First-principles data

At the r²SCAN level, an O atom (bonded to 2 In and 1 Zn; to 1 In and 2 Zn without the defect; 2.71 Å from the defect) at an O vacancy holding two H (charge 0; as two H on metals; the missing O was bonded to 3 In and 1 Zn; nearest metals In at 2.0 Å, In at 2.5 Å, Zn at 2.5 Å, In at 2.7 Å and In at 2.8 Å) in In-Ga-Zn oxide (amorphous, 5:1:3 metal atomic ratio) (remark: such values missed their lab check; a learned potential made the glass; includes a lasting rearrangement of the glass) shows an oxygen-17 quadrupolar coupling C_Q of 4.53 MHz and an EFG asymmetry parameter η of 0.22. At the HSE06 on r²SCAN geometries level, an In atom (neighbours O at 2.09, 2.14, 2.17, 2.19, 2.22 and 2.50 Å; nearest metal Zn at 2.96 Å; 4.31 Å from the defect) at an O vacancy holding one H (charge 0; as H on metal; the missing O was bonded to 3 In and 1 Ga; nearest metals Ga at 1.9 Å, In at 2.3 Å, In at 2.5 Å, In at 2.8 Å and In at 2.9 Å) in low-density a-InGaZnO<sub>4</sub> model with ρ = 5.53 g·cm⁻³ (remark: not checked against measurements; a learned potential made the glass; this method's Ga and In couplings were 30 to 70% too small in two measured radicals; the isotropic part lacks core polarization; this form is never the stable one in HSE06) shows a ¹¹⁵In isotropic hyperfine coupling constant of 32.6 MHz, a ¹¹⁵In hyperfine coupling tensor principal component (smallest in magnitude) of 30.4 MHz, a principal ¹¹⁵In hyperfine coupling constant of intermediate magnitude of 30.6 MHz and a principal ¹¹⁵In hyperfine coupling constant of greatest magnitude of 36.8 MHz. According to optB88-vdW//rev-vdW-DF2, the reaction ZrCl4* + Si* → ZrCl3* + SiCl* on Si-terminated ZrSi2(021) (axes c < a < b) (remark: this method puts whole depositions too far uphill) has a reaction energy for separately adsorbed reactants and products of -0.19 eV. At the r²SCAN+rVV10 level, the ligand transfer O* + SO2Cl2 → O-SO2Cl* + Cl*, which hands Cl to a top Ga atom (originally bonded to 3 O) on bare β-Ga2O3(010) (1.37 nm² cell) (remark: the surface is metastable, as it has a lower form) shows a chlorine-gallium distance in the transition-state geometry, for the bond that forms of 2.45 Å, a sulfur-oxygen distance in the transition-state geometry, for the bond that forms of 2.24 Å, a S-Cl separation at the saddle point (bond broken in the reaction) of 2.17 Å and a lower bound for the TS imaginary mode (magnitude) of 114 cm^-1. According to r²SCAN, a Zn atom (bonded to 4 O; 2.32 Å from the defect) at interstitial H (charge +1; as a hydroxyl; nearest metals Zn at 2.3 Å, In at 2.6 Å, In at 2.6 Å, Zn at 2.6 Å and In at 3.0 Å) in In-Ga-Zn oxide (amorphous, 4:2:3 metal atomic ratio) (remark: not checked against measurements; a learned potential made the glass; the structure isn't a minimum in HSE06; includes a lasting rearrangement of the glass; without the cell's charged background, about 0.2 eV higher per unit of positive charge; with the core hole its sign may differ) has an initial-state contribution to the Zn 1s binding energy shift from the average over Zn atoms in the defect-free film of 0.19 eV and a Zn 1s binding energy shift without final-state effects, relative to the same atom in the absence of the defect of -0.03 eV. At the RPBE//rev-vdW-DF2 level, the reaction AlH(N(CH3)2)2* → Al(N(CH3)2)2* + H* on Al-terminated RuAl(100) (remark: this method puts whole depositions too far uphill) shows a reaction energy for separately adsorbed reactants and products of 0.86 eV. At the HSE06 on r²SCAN geometries level, a Ga atom (bonded to 4 O; 3.92 Å from the defect) at interstitial H (charge -1; as a hydroxyl; nearest metals In at 2.5 Å, In at 2.6 Å, In at 2.6 Å, Ga at 2.9 Å and In at 3.0 Å) in amorphous In-Ga-Zn oxide (In:Ga:Zn = 1:2:1) (remark: such values missed their lab check; a learned potential made the glass; it may ionize in a larger cell; metals trap two of the electrons, and in HSE06 such forms are almost never as stable as charge +1; includes a lasting rearrangement of the glass) shows a ⁷¹Ga quadrupole coupling C_Q (eQV_zz/h) of -16.2 MHz. At the HSE06 level, C on Si's site next to C on Si's site in beta-Si3N4 in P63/m (charge -1, spin 1/2, about C1 symmetry, nucleus: N with 1 C at 1.45 Å and 2 Si at 1.75 to 1.77 Å, 1.45 Å from the atom with the most spin) (remark: this charge is never the stable one) shows a principal component of A(¹⁴N) with the smallest absolute value of -0.65 MHz, a nitrogen-14 hyperfine interaction tensor eigenvalue with the middle absolute value of -0.88 MHz, a ¹⁴N HFC tensor principal value of greatest magnitude of 11.8 MHz and a core spin-polarisation contribution to the ¹⁴N Fermi contact term of -3.07 MHz. At the RPBE on r²SCAN+rVV10 geometries level, a shorted BaTiO<sub>3</sub> FeCAP (P4mm phase, (001) orientation) with SrO-terminated SrVO<sub>3</sub>(001) on both sides (17 cation planes thick, ending in TiO2, cubic perovskite SrVO3 strained to fit the film, abrupt single-domain model) (remark: not checked against measurements; sensitive to spin; carriers spilled into the film in r2SCAN+rVV10, so barriers and fields reflect a pinned band edge, not the interface) shows an out-of-plane internal field E<sub>int</sub> in the film (positive if parallel to the polarization) of -1.7 MV/cm. According to r²SCAN-D4//PBE0-D3(BJ), the gas-phase reaction SiF3N(CH3)2 → CH3NCH2 + SiHF3 (remark: the same calculation in ωB97M-V missed its lab check on main-group barriers) has an enthalpy of activation at 298 K for a single step of 311.3 kJ/mol. According to r²SCAN-D4//ωB97X-D3(BJ), the gas-phase addition pathway from WO<sub>2</sub>Cl<sub>2</sub> + N<sub>2</sub>H<sub>4</sub> to WO(NH<sub>2</sub>NH)(OH)Cl<sub>2</sub> (remark: not checked against measurements) has an enthalpy of activation at 298 K (singlet pathway, from separated reactants) of 21.9 kJ/mol. According to ωB97M-V/SMD//B3LYP-D4 with 12 explicit outer waters, [Ru(H<sub>2</sub>O)<sub>6</sub>]^3+ + C<sub>4</sub>H<sub>4</sub>O<sub>6</sub>^2- = [Ru(C<sub>4</sub>H<sub>4</sub>O<sub>6</sub>)(H<sub>2</sub>O)<sub>4</sub>]^+ + 2 H<sub>2</sub>O (aqueous) (ligand, in any protonation state: L-tartrate) (remark: this method missed its lab check; the method's mean absolute error on like measurements is 1.8 log units) has a log₁₀ K<sub>bind</sub> (25 °C) of 11.4 and a ΔG°_rxn(25 °C) of -65.2 kJ/mol. At the r²SCAN ΔSCF level, a Zn atom (neighbours O at 1.93, 1.95 and 2.00 Å; H at 1.76 Å; nearest metal Zn at 3.08 Å; 1.76 Å from the defect) at an O vacancy holding one H (charge +1; as H on metal; the missing O was bonded to 1 In and 3 Zn; nearest metals Zn at 1.9 Å, Zn at 1.9 Å, Zn at 1.9 Å, In at 2.4 Å and Zn at 3.4 Å) in amorphous In-Ga-Zn oxide (In:Ga:Zn = 1:1:4) (remark: not checked against measurements; a learned potential made the glass; without the cell's charged background, about 0.2 eV higher per unit of positive charge) shows a ΔBE(Zn 2p) relative to the Zn mean in the defect-free film of 0.37 eV. According to DD-r²SCAN, H in an interstitial position in zinc-blende Si<sub>0.5</sub>Ge<sub>0.5</sub> in F-43m (an ordered alloy, net spin 1 μB at charge 0 and 0 μB at charge -1) (remark: one charge is never the lowest (negative U)) has a (0/-) defect level above the top of the valence band of 0.19 eV and a (0/-) defect level below the bottom of the conduction band of 0.91 eV. At the transition-state theory on RPBE//r²SCAN+rVV10 level, the reaction SiH2CH3* + H* → SiH2* + CH4(g) (elimination from an adsorbed fragment; the group's CH3 leaves with the other site's H) at two neighbouring atoms of a step's edge (Si-SiH2CH3 and Si-H) on otherwise hydrogen-covered silicon (001)-(2×1) surface with SB steps in the nonrebonded configuration (4.73 nm² cell) (remark: not checked against measurements) shows a log10 of the rate coefficient for crossing the barrier, in s⁻¹, at 400 °C of -8.4, a log10 of the rate coefficient for crossing the barrier, in s⁻¹, at 600 °C of -3.6, a log10 of the rate coefficient for crossing the barrier, in s⁻¹, at 800 °C of -0.5 and a log10 of the rate coefficient for crossing the barrier, in s⁻¹, at 1000 °C of 1.6. According to CCSD(T)//ωB97X-D3(BJ), Ir(CO)⁻ formation by electron attachment to gas-phase IrBr(CO) with loss of a neutral bromine atom (remark: not checked against measurements) has a minimum energy thermochemically required for the reaction at 0 K of 1.32 eV. At the r²SCAN on r²SCAN+rVV10 geometries level, intact adsorbed H2O on bare Ir(111) surface (coverage 0.98 per nm²) shows a surface work function in the presence of the adsorbate of 4.96 eV. At the HSE06-D3(BJ)//r²SCAN+rVV10 level, a full inhibitor layer of pyridine (bound by pyridine → pyridine*) on wurtzite-type CoO(0001) surface with a bridging OH coverage of 5.7 nm⁻² (model of the native oxide of Co) (1.40 nm² cell, 2.8 molecules per nm²) (remark: r2SCAN+rVV10 missed its lab check on layers' densities and losses; the layer with a gap isn't in its best packing; this layer may not form) shows a ΔE<sub>r</sub> of re-attaching the weakest-held molecule of -1.76 eV. According to r²SCAN+rVV10, the reaction Hf-O + HCl → Hf-Cl + H-O of one molecule with one Hf-O bond in non-crystalline HfO<sub>2</sub> (at one 2.12 Å bond picked as typical, with the attacked Hf bonded to 6 O, and the leaving O to 4 Hf at angles of 89°, 102° and 137° to the bond) (remark: this method missed its lab check on reaction energies; a learned potential made the glass; other bonds change too; the search is unsure in glasses with a metal; the molecule falls apart with no barrier) has a G(products) − G(reactants) at 25 °C with each gas at 1 bar of 2.22 eV, a G(products) − G(reactants) at 400 °C with each gas at 1 bar of 2.85 eV and a G(products) − G(reactants) at 900 °C with each gas at 1 bar of 3.66 eV. At the r²SCAN+rVV10 level, the reaction Mo(CO)6 → Mo(CO)5* + CO on amorphous SiO<sub>2</sub> with a surface F density of 4.1 nm⁻² (1.45 nm² cell) (remark: this method missed its lab check on barriers; one patch of a glass that a learned potential made; the saddle may be that of another motion; the slab has a lower form) shows an activation barrier from the adsorbed state of 1.61 eV and an energy of the transition state with respect to the separated reactants of 0.95 eV. At the transition-state theory on optB88-vdW//r²SCAN+rVV10 level, the reaction O-H* + Ru(EtCp)2 → O-Ru(EtCp)* + EtCpH (Ru(EtCp)2 = bis(ethylcyclopentadienyl)ruthenium) at a full inhibitor layer of acetic acid (bound by AcOH + OH* → C2H3O2* + H2O; 3.4 per nm²), less one molecule per cell, on OH-terminated a-WO<sub>3</sub> (4.1 OH/nm²) as a model for tungsten native oxide (1.46 nm² cell, gas at 10 Pa) (remark: not checked against measurements; from a constrained structure, not a true saddle; its electronic state is in doubt; one patch of a glass that a learned potential made; with estimated vibrations) shows an Arrhenius activation energy of the reaction from the adsorbed state at 250 °C of 1.37 eV and a log k (base 10, k in s⁻¹) for the surface reaction from the adsorbed state at 250 °C of -0.1. At the scalar-relativistic ωB97M-V level, a pair of neutral Te and Pt atoms in vacuum (lowest electronic state found, relative to the separate atoms) (remark: not checked against measurements) shows an E<sub>int</sub> at R = 0.4 Å of 8699.6 eV, an E<sub>int</sub> at R = 0.45 Å of 6058.7 eV, an E<sub>int</sub> at R = 0.5 Å of 4371.0 eV, an E<sub>int</sub> at R = 0.6 Å of 2443.0 eV, an E<sub>int</sub> at R = 0.7 Å of 1410.2 eV and an E<sub>int</sub> at R = 0.8 Å of 836.9 eV. According to PBEsol ΔSCF on r²SCAN+rVV10 geometries, a Cl atom (in Cl3Hf; bonded to Hf; Cl-Hf 2.43 Å; one of 2 alike) of the adsorbed product of the step O-H* + HfCl4 → O-HfCl3* + HCl on GaAs (110) face with all top gallium sites singly occupied by OH and all top arsenic sites singly occupied by hydrogen (coverage 0.74 per nm²) (remark: not checked against measurements; the surface is metastable, as it has a lower form; the product may have lower forms) has a Cl 2p3/2 CLS vs. Hf-bonded Cl in gas-phase HfCl<sub>4</sub> of -2.87 eV. At the ωB97M-V//ωB97X-D3(BJ) level, loss of O⁻ from gaseous PdOCl⁻ to give PdCl (remark: not checked against measurements; unsure, as CCSD(T) disagrees) shows a dissociation energy at 0 K of 4.03 eV.